First-principles data

Within r2SCAN+rVV10, the KPbPS4(010) surface in Pnma, orthorhombic is found to have a surface energy σ of 0.30 J m⁻².